DFT results

At the DD-r²SCANH with spin-orbit coupling level, MgCd2O3 [Cmc21] shows a calculated band gap E<sub>g</sub> of 3.10 eV.
According to Eliashberg theory (on r²SCAN's linear response, with PBEsol's spin-orbit correction), tetragonal Ta<sub>2</sub>ZrN [P4/nmm, #129] has a linear specific heat coefficient γ<sub>el</sub> (r2SCAN, incl. any SOC correction) of 9.22 mJ/(mol K²), a superconducting transition temperature from anisotropic Eliashberg theory in r2SCAN, including any correction for spin-orbit coupling of 2.1 K, an electron-phonon coupling constant λ of 0.54, a T<sub>c</sub> (isotropic Migdal–Eliashberg) of 1.7 K, a r2SCAN pairing gap variation over the Fermi surface, with spin-orbit correction if any of 62 % and a clean-limit λ<sub>L</sub> (r2SCAN, SOC-corrected where applicable) of 58 nm.
At the r2SCAN level, Mg<sub>2</sub>Y Laves phase shows a density ρ of 2.92 g/cm³, an energy above the convex hull of competing phases of -6 meV atom⁻¹, an atomization energy per atom of 2.62 eV per atom and a DOS(E<sub>F</sub>) of 0.90 per eV per atom.
At the a fit to the RPA's screening (on r²SCAN's bands) level, hexagonal GaTmO<sub>3</sub> [P6<sub>3</sub>cm, #185] shows a reciprocal screening length of 1.43 Å⁻¹.
At the r2SCAN level, monoclinic ZnBa<sub>2</sub>O<sub>3</sub> [C2/c, #15] shows a calculated band gap E<sub>g</sub> of 3.44 eV.
At the r2SCAN level, trigonal Co<sub>4</sub>Fe<sub>3</sub>Ge<sub>2</sub> [P-3m1, #164] shows a density ρ of 8.74 g/cm³, an energy above the convex hull of competing phases of 34 meV atom⁻¹, an atomization energy per atom of 4.67 eV per atom and a DOS(E<sub>F</sub>) of 0.53 per eV per atom.
According to HSE06, orthorhombic ScAgSe<sub>2</sub> [P2<sub>1</sub>2<sub>1</sub>2<sub>1</sub>, #19] has an average volume per atom of 22.4 Å3/atom.
According to r²SCAN+rVV10, RbLiZnS2 [I-4m2] has a largest eigenvalue of κ<sub>lat</sub> (r2SCAN, phonon BTE, T = 300 K) of 4.11 W m⁻¹ K⁻¹ and a r²SCAN+vdW ratio κ<sub>ph</sub>(50 nm grains)/κ<sub>ph</sub>(bulk) at 300 K of 60.8 %.